DFT results

According to GGA-PBEsol, La2Al2Se in R-3m (remark: without LO-TO splitting) has an ω_max(Γ) of 405 cm-1.

At the HSE06 level, As_Se (site 1 of 3) in Ag3BiSe4 in No. 31 (1 in 16) shows a density of states N(E) averaged over approximately E_F ± 0.4 eV of 0.342 states/eV per atom.

At the mBEEF level, the (010) surface of MoPt5 in Cmmm (17.7 Å film) (remark: doubtful: it includes the strain energy of another functional's geometry) shows a γ_surf of 1.70 J m⁻².

At the r²SCAN level, La4Ni3PdZn2 in No. 8 shows a density of states N(E) averaged over approximately E_F ± 0.4 eV of 0.747 states/eV per atom, a Voigt–Reuss–Hill shear modulus of 19.95 GPa, a Hill-averaged Young's modulus of 55.02 GPa, a highest Gamma-point phonon wavenumber of the calculated cell of 179.6 cm-1, a mixing energy relative to La2Ni2Zn and La2Pd2Zn in the Immm structure of 3.175 meV atom⁻¹ and a Poisson's ratio (Voigt–Reuss–Hill average) of 0.379.